DFT results

CuAsS (P-3m1), -0.8% biaxial strain in the (10-10) plane
functional: r2SCAN
density of states within about 0.2 eV of the Fermi level: 0.261 states/eV per atom
energy relative to the unstrained cell: 0.769 meV/atom
mean in-plane stress, positive in tension: -0.893 GPa

silver thioaluminate (P6<sub>3</sub>/mmc)
functional: HSE06
computed band gap: 2.60 eV
expt.: AgAlS2 (chalcopyrite, I-42d): band gap 3.13 eV

AlBN2 (Pmn21), -0.5% biaxial strain in the (001) plane
functional: r2SCAN
energy relative to the unstrained cell: 0.891 meV/atom
mean in-plane stress, positive in tension: -3.163 GPa

Ag2N2C2SO (Pm)
functional: r2SCAN+D3(BJ)
remark: doubtful: the cell and its end members may not have kept one structure
energy of mixing from AgNCO and AgNCS in the P21/m structure: 33.05 meV/atom